First-principles data

Within PBEsol, the v_Ge^0 defect (site 1 of 2) in Si4CGe3 in P-4m2, tetragonal (64-atom cell, from the pure elements) is found to have an energy of formation of 1.44 eV.
Within SevenNet-0 (machine-learned potential), an ordered Mg2PtIn0.5Al0.5(11-20) slab in P-6m2, hexagonal (9.0 Å film) is found to have a surface energy σ of 0.77 J/m^2.
Within r2SCAN, the v_Mn^0 defect (4-fold site) in YMn7O12 in Im-3, cubic (40-atom cell, from the pure elements) (remark: not the ground state) is found to have an energy of formation of 3.76 eV.
Within r2SCAN, ordered Ga0.75Al0.25Sb0.5As0.5 in Amm2, orthorhombic is found to have a volume of 25.8 Å³/atom.
a Rb2RhF6(11-20) slab in P-3m1, trigonal (8.8 Å film) was studied in r2SCAN, where its ionisation energy equals 6.30 eV.
Within r2SCAN, Mn3GeC in R-3m, rhombohedral is found to have an a of 5.709 Å and a c-axis lattice parameter of 6.989 Å.
Within r2SCAN+D3(BJ), In3Se4 in R-3m, rhombohedral is found to have a mean density of states in a window of roughly ±0.2 eV centred on EF of 0.154 states/eV per atom.
A freestanding sheet of boron monoselenide in P-3m1, trigonal (3 layers) was studied in r2SCAN+D4, where its hole conductivity effective mass (directional harmonic mean) equals 4.655 mₑ.
Within r2SCAN, a Mg4NiO5(100) slab in C2/m, monoclinic (4.3 Å film) is found to have a work function Φ of 4.26 eV.
Within r2SCAN, L12 VRh3 is found to have a mean density of states in a window of roughly ±0.2 eV centred on EF of 0.553 states/eV per atom and a mean Fermi velocity ⟨vF⟩ of 5.120 10⁵ m/s.
The N_S defect (next to 3 Mo) in TiMo3S2Se6 in Cm, monoclinic (1 in 4) was studied in HSE12s, where its mean density of states in a window of roughly ±0.4 eV centred on EF equals 0.199 states/eV per atom.
The Pd_Sc^0 defect in ScPdP in Pnma, orthorhombic (24-atom cell) was studied in BEEF-vdW, where its theoretical occupied-unoccupied gap equals 0.000 eV.
Within PET-MAD-S 1.6 (machine-learned potential), a NbW2(10-10) slab in P-3m1, trigonal (7.8 Å film) is found to have a surface energy σ of 3.45 J/m^2.
Within r2SCAN+rVV10, Si substituting for Al (site 6 of 6) in CoCu3Al6 in P3m1 (1 in 18) is found to have a mean density of states in a window of roughly ±0.4 eV centred on EF of 0.211 states/eV per atom.
a ZnSeF(100) slab in C2, monoclinic (6.8 Å film) was studied in r2SCAN+D3(BJ)-ATM, where its theoretical VBM–CBM gap equals 1.56 eV.
The (0001) surface of K2NbCl6 in P-3m1 (11.3 Å film) was studied in r2SCAN+SOC, where its mean density of states in a window of roughly ±0.2 eV centred on EF equals 1.077 states/eV per atom.